Simulation summary

When trinickel silicide (Ni₃Si) [Pm3̄m, no. 221] (0.2 at% Ni above stoichiometry) is calculated with RPBE + dilute-defect thermodynamics (remark: the same calculation in r2SCAN missed its lab check on diffusion in compounds; uses lower magnetic states in which it wasn't relaxed), the effective activation energy at 300 °C of diffusion by the Ni vacancy, formation plus migration is 2.56 eV, the effective activation energy at 300 °C of diffusion by the Si vacancy, formation plus migration is 3.14 eV, the effective activation energy at 300 °C of diffusion by the Ni antisite-vacancy pair, formation plus migration is 2.77 eV, the effective activation energy at 300 °C of diffusion by the Si antisite-vacancy pair, formation plus migration is 4.48 eV, the effective activation energy at 300 °C of diffusion by the divacancy, formation plus migration is 3.43 eV and the effective activation energy at 300 °C of diffusion by the Ni interstitial, formation plus migration is 2.98 eV.
We ran RPBE + dilute-defect thermodynamics on dinickel silicide (Ni₂Si) [Pnma, no. 62] (0.2 at% Ni above stoichiometry) (remark: the same calculation in r2SCAN missed its lab check on diffusion in compounds) and found that its effective activation energy at 300 °C of diffusion by the Ni vacancy, formation plus migration (along a) is 2.24 eV, its effective activation energy at 300 °C of diffusion by the Si antisite-vacancy pair, formation plus migration (along a) is 5.13 eV, its effective activation energy at 300 °C of diffusion by the Ni interstitial, formation plus migration (along a) is 3.01 eV and its effective activation energy at 300 °C of diffusion by the Si interstitial, formation plus migration (along a) is 5.17 eV.
We ran r²SCAN + dilute-defect thermodynamics on Ni₅Al₃ [Cmmm, no. 65] (off-stoichiometric with 0.2 at% extra Al, axes chosen so that a < b) (remark: this method missed its lab check on diffusion in compounds) and found that its effective activation energy at 300 °C of diffusion by the Ni vacancy, formation plus migration (along a) is 2.34 eV and its effective activation energy at 300 °C of diffusion by the Ni interstitial, formation plus migration (along a) is 4.52 eV.
When nickel disilicide (NiSi₂) [Fm3̄m, no. 225] (0.2 at% Si above stoichiometry) is calculated with PBEsol + dilute-defect thermodynamics (remark: the same calculation in r2SCAN missed its lab check on diffusion in compounds; which defect holds an off-stoichiometry is unsure), the effective activation energy at 300 °C of diffusion by the Ni vacancy, formation plus migration is 2.20 eV, the effective activation energy at 300 °C of diffusion by the Si vacancy, formation plus migration is 2.44 eV, the effective activation energy at 300 °C of diffusion by the Ni antisite-vacancy pair, formation plus migration is 4.97 eV, the effective activation energy at 300 °C of diffusion by the divacancy, formation plus migration is 2.56 eV, the effective activation energy at 300 °C of diffusion by the Ni interstitial, formation plus migration is 4.60 eV and the effective activation energy at 300 °C of diffusion by the Si interstitial, formation plus migration is 3.73 eV.